Computed values

Calculations on Au₅Cs₇O₂ (Immm) with r²SCAN yield a per-axis rms displacement of Cs atoms from equilibrium at 0 K of 0.053 Å, a per-axis rms displacement of Au atoms from equilibrium at 0 K of 0.052 Å and a per-axis rms displacement of O atoms from equilibrium at 0 K of 0.069 Å.
With r²SCAN, we obtain for D022 Ni₃V a per-axis rms displacement of V atoms from equilibrium at 0 K of 0.039 Å and a per-axis rms displacement of Ni atoms from equilibrium at 0 K of 0.039 Å.
Calculations on PdAuTeO6 (C2/c) with r²SCAN yield a per-axis rms displacement of Pd atoms from equilibrium at 0 K of 0.030 Å, a per-axis rms displacement of Au atoms from equilibrium at 0 K of 0.030 Å, a per-axis rms displacement of Te atoms from equilibrium at 0 K of 0.029 Å and a per-axis rms displacement of O atoms from equilibrium at 0 K of 0.055 Å.
With r²SCAN, we obtain for Zr2ON2 (I4/mmm) a per-axis rms displacement of Zr atoms from equilibrium at 0 K of 0.033 Å, a per-axis rms displacement of O atoms from equilibrium at 0 K of 0.072 Å and a per-axis rms displacement of N atoms from equilibrium at 0 K of 0.053 Å.
Calculations on Ge5F12 (P21/c) with r2SCAN+rVV10 yield a per-axis rms displacement of Ge atoms from equilibrium at 0 K of 0.049 Å and a per-axis rms displacement of F atoms from equilibrium at 0 K of 0.071 Å.
Calculations on VCuRb₂S₄ (Fddd) with r2SCAN+rVV10 yield a per-axis rms displacement of Rb atoms from equilibrium at 0 K of 0.055 Å, a per-axis rms displacement of Cu atoms from equilibrium at 0 K of 0.052 Å, a per-axis rms displacement of V atoms from equilibrium at 0 K of 0.044 Å and a per-axis rms displacement of S atoms from equilibrium at 0 K of 0.058 Å.
Calculations on ZrO₂ (Pnma) with r²SCAN yield a per-axis rms displacement of Zr atoms from equilibrium at 0 K of 0.032 Å and a per-axis rms displacement of O atoms from equilibrium at 0 K of 0.053 Å.
With r²SCAN, we obtain for Fe₆ScGe₄ (R3̄m) a per-axis rms displacement of Sc atoms from equilibrium at 0 K of 0.045 Å, a per-axis rms displacement of Fe atoms from equilibrium at 0 K of 0.042 Å and a per-axis rms displacement of Ge atoms from equilibrium at 0 K of 0.039 Å.
Calculations on Mg4TeSe3 (R3m) with r2SCAN+rVV10 yield a per-axis rms displacement of Mg atoms from equilibrium at 0 K of 0.061 Å, a per-axis rms displacement of Te atoms from equilibrium at 0 K of 0.044 Å and a per-axis rms displacement of Se atoms from equilibrium at 0 K of 0.047 Å.
Calculations on Ni₄ZnO₈ (R3̄m) with r2SCAN+U yield a per-axis rms displacement of Zn atoms from equilibrium at 0 K of 0.044 Å, a per-axis rms displacement of Ni atoms from equilibrium at 0 K of 0.034 Å and a per-axis rms displacement of O atoms from equilibrium at 0 K of 0.050 Å.
With r²SCAN, we obtain for orthorhombic perovskite TaNaO₃ (Pnma) a per-axis rms displacement of Na atoms from equilibrium at 0 K of 0.067 Å, a per-axis rms displacement of Ta atoms from equilibrium at 0 K of 0.028 Å and a per-axis rms displacement of O atoms from equilibrium at 0 K of 0.058 Å.
Calculations on In₂SeS₂ (I4₁md) with r2SCAN+rVV10 yield a per-axis rms displacement of In atoms from equilibrium at 0 K of 0.046 Å, a per-axis rms displacement of Se atoms from equilibrium at 0 K of 0.059 Å and a per-axis rms displacement of S atoms from equilibrium at 0 K of 0.056 Å.
With r2SCAN+rVV10, we obtain for PtTl₂Cl₆ (Fm3̄m) a per-axis rms displacement of Tl atoms from equilibrium at 0 K of 0.049 Å, a per-axis rms displacement of Pt atoms from equilibrium at 0 K of 0.033 Å and a per-axis rms displacement of Cl atoms from equilibrium at 0 K of 0.062 Å.
With r²SCAN, we obtain for Cr₃GaZn₂Se₈ (R3̄m) a per-axis rms displacement of Zn atoms from equilibrium at 0 K of 0.046 Å, a per-axis rms displacement of Ga atoms from equilibrium at 0 K of 0.046 Å, a per-axis rms displacement of Cr atoms from equilibrium at 0 K of 0.042 Å and a per-axis rms displacement of Se atoms from equilibrium at 0 K of 0.040 Å.
Calculations on KSb₄F₁₃ (I4̄) with r²SCAN yield a per-axis rms displacement of K atoms from equilibrium at 0 K of 0.071 Å, a per-axis rms displacement of Sb atoms from equilibrium at 0 K of 0.043 Å and a per-axis rms displacement of F atoms from equilibrium at 0 K of 0.073 Å.
Calculations on Sr₈N₄S (F4̄3m) with r2SCAN+rVV10 yield a per-axis rms displacement of Sr atoms from equilibrium at 0 K of 0.045 Å, a per-axis rms displacement of N atoms from equilibrium at 0 K of 0.068 Å and a per-axis rms displacement of S atoms from equilibrium at 0 K of 0.061 Å.
With r2SCAN+U, we obtain for CoSbAsO₆ (P3̄1c) a per-axis rms displacement of Co atoms from equilibrium at 0 K of 0.042 Å, a per-axis rms displacement of Sb atoms from equilibrium at 0 K of 0.029 Å, a per-axis rms displacement of As atoms from equilibrium at 0 K of 0.032 Å and a per-axis rms displacement of O atoms from equilibrium at 0 K of 0.051 Å.
With r²SCAN, we obtain for ZrSc₄N₄ (I4/m) a per-axis rms displacement of Sc atoms from equilibrium at 0 K of 0.039 Å, a per-axis rms displacement of Zr atoms from equilibrium at 0 K of 0.033 Å and a per-axis rms displacement of N atoms from equilibrium at 0 K of 0.052 Å.
With r²SCAN, we obtain for MgGeN₂ (I4̄2d) a per-axis rms displacement of Mg atoms from equilibrium at 0 K of 0.049 Å, a per-axis rms displacement of Ge atoms from equilibrium at 0 K of 0.033 Å and a per-axis rms displacement of N atoms from equilibrium at 0 K of 0.050 Å.
With r2SCAN+U, we obtain for FeCoNiF₆ (P4₂nm) a per-axis rms displacement of Ni atoms from equilibrium at 0 K of 0.040 Å, a per-axis rms displacement of Co atoms from equilibrium at 0 K of 0.041 Å, a per-axis rms displacement of Fe atoms from equilibrium at 0 K of 0.042 Å and a per-axis rms displacement of F atoms from equilibrium at 0 K of 0.062 Å.
With r²SCAN, we obtain for Ta5Ga3 (I4/mcm) a per-axis rms displacement of Ta atoms from equilibrium at 0 K of 0.029 Å and a per-axis rms displacement of Ga atoms from equilibrium at 0 K of 0.037 Å.
With r2SCAN+U, we obtain for CoZn₂O₄ (P4₁22) a per-axis rms displacement of Zn atoms from equilibrium at 0 K of 0.041 Å, a per-axis rms displacement of Co atoms from equilibrium at 0 K of 0.033 Å and a per-axis rms displacement of O atoms from equilibrium at 0 K of 0.052 Å.
Calculations on InCa₃P₃ (Pnma) with r²SCAN yield a per-axis rms displacement of Ca atoms from equilibrium at 0 K of 0.054 Å, a per-axis rms displacement of In atoms from equilibrium at 0 K of 0.039 Å and a per-axis rms displacement of P atoms from equilibrium at 0 K of 0.053 Å.
Calculations on VSnCrO₆ (P4₂nm) with r2SCAN+U yield a per-axis rms displacement of Cr atoms from equilibrium at 0 K of 0.036 Å, a per-axis rms displacement of Sn atoms from equilibrium at 0 K of 0.031 Å, a per-axis rms displacement of V atoms from equilibrium at 0 K of 0.039 Å and a per-axis rms displacement of O atoms from equilibrium at 0 K of 0.053 Å.